Simulation summary

ωB97M-V/SMD//B3LYP-D4 with no outer waters predicts that the aqueous conversion of [Cu(C2H4N4)(OH)(H2O)3]⁺ (square pyramidal, doublet, ligand bound by 1 ring N, protonated at ring N) to [Cu(C2H3N4)(H2O)4]⁺ (square pyramidal, doublet, ligand bound by 1 ring N) (balanced by liquid water; ligand, in any protonation state: 3-amino-1,2,4-triazole) (remark: not checked against measurements) has a ΔG°(25 °C) of 7.6 kJ/mol.

a mean-field microkinetic model on RPBE//rev-vdW-DF2 (worse than guessing on published processes) predicts that the thermal ALD process for CoSi2 with Co(CH2CHCH2)(CO)3 as the first precursor and SiH3Cl as the second reactant on Si-terminated CoSi2(111) (doses: 10 Pa for 2 s then 100 Pa for 10 s, with 5 s purges) (remark: this model missed its lab check; growth from the precursor alone may be false; the model has no sink for the precursor's carbon, so any that stays limits growth; some by-products' volatility is assumed; saturation is unsure, as dense layers rebuild the surface; no growth of CoSi2; that may be false, as this functional puts deposition too far uphill; not yet steady) has a net growth per cycle (GPC) of Co at 300 °C of 0.00 atoms/nm² and a net growth per cycle (GPC) of Si at 300 °C of 0.029 atoms/nm².

CCSD(T)//ωB97X-D3(BJ) predicts that the gas-phase dissociative electron attachment e⁻ + Et2O → CH3CH2OCH2CH2 + H⁻ (parent molecule: diethyl ether) (remark: not checked against measurements) has a thermochemical reaction threshold ΔE(0 K) of 3.61 eV.

HSE06-D3(BJ)//r²SCAN+rVV10 gives the reaction Hf(hfac)4* + 4 H* (on O) → Hf vacancy holding 4 H + Hf(hfac)4(g) at a top Hf atom (originally bonded to 5 O) on bare amorphous HfO2 (1.19 nm² cell) (remark: not checked against measurements; a state may be metastable; crowded by its periodic images; one patch of a glass that a learned potential made) a desorption energy of the etching product of 2.37 eV.

ωB97X-D3(BJ) predicts that gaseous TiCp2Cl⁻ (triplet, anion of: chlorobis(cyclopentadienyl)titanium) has a q_Hirshfeld(Ti) of 0.17 e, a Hirshfeld fragment charge of each Cp of -0.37 e, a q_Hirshfeld(Cl) of -0.43 e, an unpaired spin population on titanium from Hirshfeld analysis of 1.59, a Hirshfeld spin population on each cyclopentadienyl ligand of 0.18 and an unpaired spin population on chlorine from Hirshfeld analysis of 0.05.

harmonic transition-state theory on r²SCAN+rVV10//rev-vdW-DF2 predicts that the elementary step CHCHO* + * → HCO* + CH* on Ru(10-15) (remark: the same calculation in rev-vdW-DF2 missed its lab check on barriers) has a log10 k_fwd (s⁻¹) at 200 °C of 3.9, a log10 k_fwd (s⁻¹) at 300 °C of 5.5, a log10 k_fwd (s⁻¹) at 400 °C of 6.7 and a log10 of the site-normalized backward rate constant in s⁻¹ at unit coverages, 300 °C of -0.6.

r²SCAN ΔSCF predicts that an O atom (of a hydroxyl; neighbours Ga at 1.92 Å (which has 5 O), In at 2.21 Å (4 O), In at 2.65 Å (7 O); H at 1.013 Å; 1.01 Å from the defect) at interstitial H (charge -1; as a hydroxyl; nearest metals Ga at 2.3 Å, In at 2.5 Å, In at 2.7 Å, In at 2.7 Å and In at 2.9 Å) in amorphous In-Ga oxide (In:Ga = 1:1) (remark: a learned potential made the glass; metals trap two of the electrons, and in HSE06 such forms are almost never as stable as charge +1; without the cell's charged background, about 0.2 eV higher per unit of positive charge) has an E_B(O 1s) − ⟨E_B(O 1s, defect-free film)⟩ of 0.32 eV.

LAK on r²SCAN geometries predicts that heavily Si-doped ZnO (P6₃mc) at a doping level of 5.9×10²⁰ cm⁻³ (1.39% of Zn replaced) (neutral dopants arranged periodically, fixed undoped r2SCAN cell, without spin-orbit interaction) (remark: not checked against measurements) has an Ω_cell × rms electron–dopant matrix element M_kk′ for k and k′ 0.40 Å⁻¹ apart at 0.54 eV from the band edge of 110 eV Å³.

transition-state theory on optB88-vdW//r²SCAN+rVV10 gives the reaction OH* + ethanedithiol → C2H5S2* + H2O (ethanedithiol = 1,2-ethanedithiol) on amorphous Al2O3 surface bearing 7.2 OH groups per nm² (1.11 nm² supercell, gas pressure 10 Pa) (remark: r2SCAN+rVV10 missed its lab check on sticking probabilities; one patch of a glass that a learned potential made; the slab has a lower form) a log10 of the net rate per site in s⁻¹ at 150 °C, ignoring competing reactions of 2.7, a log10 of the net rate per site in s⁻¹ at 250 °C, ignoring competing reactions of 1.8, a log10 of the net rate per site in s⁻¹ at 350 °C, ignoring competing reactions of 1.1 and a log10 of the net rate per site in s⁻¹ at 450 °C, ignoring competing reactions of 0.6.

rev-vdW-DF2 gives TiI on the silicon-terminated (021) surface of C49-phase TiSi2 (lattice parameters a < c < b) a minimum bond length from adsorbed-species titanium to surface silicon of 2.51 Å, a shortest Ti_ads–Ti_surf distance of 2.85 Å and a Ti–I bond length in the adsorbate of 2.59 Å.

r²SCAN+rVV10 gives one CH4 molecule in bond-switching model of amorphous SiO2 at normal density (transition-state structure in the ring of 7 Si and 7 O forming one cell's limiting constriction, whose centre lies 2.22 Å from the nearest atom of the undistorted network, shortest contact 2.11 Å from guest H to host O) (remark: the glass is a bond-switching model) a total Bader charge of the molecule of 0.01 e, a largest bond distance within the molecule of 1.084 Å, a maximum atomic displacement of the glass of 0.46 Å and an E_strain (glass) of 0.55 eV.

PBEsol gives MoSi2 in I4/mmm (C11b structure, uniaxial tension along [001], all other stress components relaxed) (remark: not checked against measurements; in r2SCAN an instability sets in before the peak) a nominal tensile strain at the stress maximum of 17.5 %.

r²SCAN with half a core hole predicts that an O atom (neighbours Zn at 1.89 Å (which has 4 O), Zn at 1.94 Å (4 O), Zn at 2.12 Å (5 O), In at 2.14 Å (5 O)) in non-crystalline InGaZnO4 formed by cooling at 270 kelvin per picosecond (sample 4, generated by quenching, no defect introduced, smeared by 1 eV, energy axis anchored to the peak position measured for ZnO) (remark: not checked against measurements; a learned potential made the glass) has an O K-edge XAS peak cross-section (1st of 2 peaks) of 0.79 Mb and an O K-edge XAS peak cross-section (peak 2 of 2) of 1.11 Mb.

r²SCAN ΔSCF on HSE06+D3(BJ) geometries gives an O atom (bonded to 2 Hf at 1.94 to 1.99 Å with an angle of 110°; 0.0 Å from the defect's centre; 1.2 Å into the amorphous HfO2 from the interface) at an O dangling bond (backed by two Hf) (charge -1; 1.2 Å into the amorphous HfO2 from the interface) in a stack of amorphous HfO2 on monolayer MoS2 (remark: atoms' shifts narrowly missed their lab check; one small model of the interface) an O 1s binding energy shift with respect to the same atom without the defect of -2.49 eV.

r2SCAN predicts that cleavage through a sheet of Ag on Cu sites in the (111) plane of Cu in Fm-3m (4.52 Ag per nm² or 1 per 4 primitive cells of the plane, neutral cell, cut between atomic planes 2.06 Å apart) (remark: not checked against measurements) has an ideal work of separation to form two relaxed surfaces of 2.73 J/m².

r²SCAN on HSE06 geometries predicts that the V_Ga-V_N associate in GaN (charge +2, spin 1, about Cs symmetry, nucleus: Ga with 4 N at 1.93 to 1.95 Å, 1.93 Å from the atom with the most spin, mean of 2 alike) (remark: the isotropic part lacks core polarization; in a test radical the isotropic part was over 25% off the all-electron value) has a gallium-69 contact hyperfine constant of -49.8 MHz and an anisotropic part (A∥ − a_iso)/2 of the ⁶⁹Ga hyperfine interaction of 0.58 MHz.